Calculated properties

| compound | space group | system | functional | remark | result |
|---|---|---|---|---|---|
| (101) surface of α-cristobalite SiO2 with a single-silanol density of 4.9 nm⁻² | - | V atom (in Cl3V; bonded to 3 Cl, and to 2 O of the surface) of the adsorbed product of the step O-H* + VCl4 → O-VCl3* + HCl, adsorbed at an areal density of 0.61/nm² | HSE06 ΔSCF on r2SCAN+rVV10 geometries | not checked against measurements; the product may have lower forms; less sure, as electrons probably drifted into a level that the hole pulls down; about the mean of a spin-split line; less sure for a transition metal in a compound | core-level V 2p3/2 binding-energy shift (relative to V bonded to O and 3 Cl in gaseous VOCl3) -1.88 eV |
| amorphous In-Ga mixed oxide with a molar In-to-Ga ratio of 2:1 | - | H atom (of a hydroxyl; nearest O at 0.986 and 2.37 Å; its O has In at 2.09 Å (which has 6 O), In at 2.32 Å (6 O), In at 2.39 Å (7 O)) at interstitial H (charge -1; as a hydroxyl; nearest metals In at 2.1 Å, In at 2.4 Å, In at 2.4 Å, In at 2.7 Å and In at 2.8 Å) | LAK on r2SCAN geometries | such values missed their lab check, which had only other elements; a learned potential made the glass; the structure isn't a minimum in HSE06; it may ionize in a larger cell; metals trap two of the electrons, and in HSE06 such forms are almost never as stable as charge +1 | quadrupole coupling C_Q of ²H 0.234 MHz; field-gradient asymmetry η 0.09 |
| *CH3CH2OH → *CH2CH2OH + *H on CO*-precovered Ru(0001), 9.8 CO* nm⁻² | - | slab area 1.02 × 10⁻¹⁴ cm² per cell | rev-vdW-DF2 | this method missed its lab check on clean surfaces' barriers; any barrier to entering the layer is left out | energy of the transition state relative to the gas-phase reactant 0.00 eV |
| α-Al2O3 | R-3c | Zn atom occupying an Al lattice site next to a Hf atom occupying an Al lattice site, energetically preferred configuration in each charge state | DD-r2SCAN | the supercell may bias an open shell's anisotropy; not checked against measurements | lowest principal value of the elastic dipole (positive if it expands the crystal) (charge +1, Fermi level at the valence band top) 23.2 eV; middle principal value of the elastic dipole (positive if it expands the crystal) (charge +1, Fermi level at the valence band top) 27.4 eV; highest principal value of the elastic dipole (positive if it expands the crystal) (charge +1, Fermi level at the valence band top) 30.6 eV |